ordered Cd0.5Zn0.5Se0.5Te0.5 in R3m, +0.5% uniaxial strain along [1-100]; GGA-PBEsol; calculated minimum direct energy gap: 0.627 eV